With rSCAN, we obtain for AgCuIn4 (space group I422, #97) an electronic DOS in a window of about ±0.4 eV centered on the Fermi energy of 0.345 states/eV per atom.
Calculations on carbon on the nitrogen site (next to 4 Hf and 2 W) in HfN2W (space group Pmm2, #25) (1/16 substitution) with optB88-vdW (remark: doubtful) yield an electronic DOS in a window of about ±0.4 eV centered on the Fermi energy of 0.134 states/eV per atom.
With optB88-vdW, we obtain for I substituting for Se in MoTaS3Se (space group P3m1) (1 in 4) an electronic DOS in a window of about ±0.4 eV centered on the Fermi energy of 0.368 states/eV per atom.
Calculations on a neutral Hf-on-Zr antisite in Hf3Zr (space group Pmm2) (32-atom cell) with PBE yield an electronic DOS in a window of about ±0.4 eV centered on the Fermi energy of 0.877 states/eV per atom.